Simulation summary

DFT-r2SCAN predicts that an O atom (bonded to 3 Ga; 2.93 Å from the defect) at an O vacancy holding one H (charge +1; as H on metal; the missing O was bonded to 2 Ga and 2 Zn; nearest metals Ga at 1.8 Å, Zn at 2.0 Å, Ga at 2.5 Å, Zn at 2.7 Å and Zn at 2.9 Å) in amorphous oxide of Ga and Zn in the atomic ratio 1:1 (remark: such values missed their lab check; a learned potential made the glass) has a quadrupole coupling C_Q of ¹⁷O of 5.29 MHz and a field-gradient asymmetry η of 0.29. r²SCAN-D4//ωB97X-D3(BJ) gives gaseous TaS⁺ (triplet, cation of: tantalum monosulfide) (remark: the singlet is spin-contaminated, so the true gap is probably about twice this; a ground state's spin is unsure) an electronic energy of the singlet relative to the triplet of 0.14 eV. HSE06 on r²SCAN+rVV10 geometries gives m-phase Hf0.5Zr0.5O2 (P21/c) with a cerium content of 6.25% of all cations (clamped to the polar phase's (111) plane at -1% biaxial strain, in its own lowest orientation, one quasi-random Hf15Zr15Ce2O64 cell) (remark: not checked against measurements; the monoclinic phase is strongly distorted) an energy relative to the polar Pca21 film of 2.1 meV per formula unit. r²SCAN+rVV10 on rescaled rev-vdW-DF2 geometries gives one Ga atom filling a single Ta vacancy 3.3 Å beneath the Si-terminated (10-12) facet of TaSi2 (remark: the same calculation in rev-vdW-DF2 missed its lab check on pure metals) a substitution energy (Ga taken from gaseous GaH3 minus 3/2 H2, Ta returned to solid Ta) of 2.17 eV and a segregation energy (from the like site 4.2 Å deep, negative if this site is favored) of -0.54 eV. DFT-r2SCAN gives an O atom (bonded to 2 Ga and 1 Zn; 3.29 Å from the defect) at interstitial H (charge -1; as a hydroxyl; nearest metals Ga at 2.4 Å, Ga at 2.5 Å, Zn at 2.5 Å, Ga at 2.8 Å and In at 2.8 Å) in InGaZnO4 quenched into the amorphous state at 3 K ps⁻¹ (remark: not checked against measurements; a learned potential made the glass; the structure isn't a minimum in HSE06; metals trap two of the electrons, and in HSE06 such forms are almost never as stable as charge +1; includes a lasting rearrangement of the glass; without the cell's charged background, about 0.2 eV higher per unit of positive charge; with the core hole its sign may differ) an initial-state O 1s binding-energy shift (relative to its element's mean in the defect-free film) of -0.40 eV and an initial-state O 1s binding-energy shift (relative to the same atom without the defect) of -0.26 eV. DFT-r2SCAN predicts that an In atom (with a share of the trapped electrons; neighbours O at 2.15, 2.29 and 2.39 Å; nearest metal Zn at 2.67 Å; 1.36 Å from the defect) at an O vacancy (charge 0; the missing O was bonded to 1 In, 1 Ga and 1 Zn; nearest metals In at 1.4 Å, Zn at 1.9 Å, Zn at 2.7 Å, Ga at 3.1 Å and In at 3.4 Å) in amorphous 4:2:3 indium-gallium-zinc oxide (remark: not checked against measurements; a learned potential made the glass; with the core hole its sign may differ) has an initial-state In 1s binding-energy shift (relative to its element's mean in the defect-free film) of 0.33 eV and an initial-state In 1s binding-energy shift (relative to the same atom without the defect) of -0.04 eV. rev-vdW-DF2//r²SCAN+rVV10 predicts that the etch step (*O)2Si(OH)2 + HF(g) + H2O(g) → (*O)2SiF(OH) + H2O(g) + H2O(g) (HF replacing OH, with H2O as the proton's relay) on OH-covered SiO2 (0001) surface (α-quartz model) with 9.7 silanediol-type hydroxyls per nm², counted as OH (1.44 nm² cell) (remark: not checked against measurements) has a co-adsorption energy of both molecules before reaction (negative if bound) of -1.00 eV, a reaction energy (from the separated reactants to the separated products) of -0.07 eV, a reaction energy (from the separated reactants to the adsorbed products, before desorption) of -1.13 eV and a desorption energy of both gaseous products of 1.06 eV. DFT-r2SCAN gives an In atom (bonded to 6 O at 2.08 to 2.35 Å) in amorphous oxide of In and Ga in the atomic ratio 1:1 (defect-free, quenched sample 4) (remark: such values missed their lab check, which had only other elements; a learned potential made the glass; the sign means little, as η is near 1) a quadrupole coupling C_Q of ¹¹⁵In of -162 MHz and a field-gradient asymmetry η of 0.96. one-shot HSE06 on r²SCAN+rVV10 orbitals and geometries predicts that a polar o-phase (Pca21) HfO2 (101) film with 4 layers of metal ions and vacuum on both sides (polar axis c, with 1 × (F⁻ added on the positive face and O replaced by F on the negative face) per 36 Å² cell) (remark: not checked against measurements; the k-mesh can miss a band edge) has an ionisation energy (polarization's positive face) of 7.60 eV, an ionisation energy (polarization's negative face) of 8.29 eV, an electron affinity (polarization's positive face) of 2.22 eV, an electron affinity (polarization's negative face) of 2.91 eV and a calculated band gap (counting any surface states) of 5.38 eV. r²SCAN on r²SCAN+rVV10 geometries predicts that an O atom (bonded to H and Si) of gaseous tris(tert-butoxy)(hydroxy)silane (Si(OH)(OtBu)3) (isolated molecule) has a Bader charge of O (ground state) of -1.47 e and a Bader charge of O (with the core hole, counting its charge) of -0.84 e. PBE0-D3(BJ)//ωB97X-D3(BJ) gives the gas-phase dissociative ionization e⁻ + Mo(CO)4(SMe2) → Mo(CO)3(SMe2) + CO⁺ + 2 e⁻ (remark: not checked against measurements) a thermochemical threshold energy at 0 K of 15.73 eV. HISS predicts that O vacancy in the vicinity of the a-InGaZn4O7/a-Al2O3 interface (6.7 Å into the amorphous InGaZn4O7 from interface 2, total charge +1, reaction: H in the O vacancy → the vacancy + H on a nearby anion) (remark: one path at one site in one model; not checked against measurements) has a forward barrier of 1.75 eV.